Calculated properties

We ran rev-vdW-DF2 on an isolated sheet of Ga2SSe [R3m] (2 layers) (remark: doubtful) and found that its conduction band minimum below the vacuum level is 4.53 eV.
When the Co4Ge4Sn2Y(100) surface [I-42m] (9.8 Å film) is calculated with r2SCAN meta-GGA, the electronic density of states near the Fermi level (within about 0.2 eV) is 0.550 states/eV per atom.
When AuBaMg2 [Cmcm] is calculated with r2SCAN+SOC, the electronic density of states near the Fermi level (within about 0.2 eV) is 0.535 states/eV per atom.
We ran HSE06 hybrid DFT on the AuCuPt2(11-20) surface [P63/mmc] (6.9 Å film) (remark: doubtful) and found that its work function Φ is 4.80 eV.